Crystal, Space group, Functional, Remark, Density of states within about 0.4 eV of the Fermi level [states/eV per atom]
NbSeTe, P3m1, rev-vdW-DF2, doubtful, 0.751
LaB6, "Pm-3m, cubic", r2SCAN+rVV10, -, 0.121
Cr2MoSi, "Ama2, orthorhombic", r2SCAN meta-GGA, -, 0.643
CaPt3O4, "Pm-3n, cubic", DFT (PBE), -, 0.208